DFT results

LAK run on Sn2Sb2Te4Se (Cm) (remark: doubtful: it includes the strain energy of another functional's geometry) finished: ΔE_mix vs. Cm Sn2Sb2Se5 and Cm Sn2Sb2Te5 = 16.89 meV atom⁻¹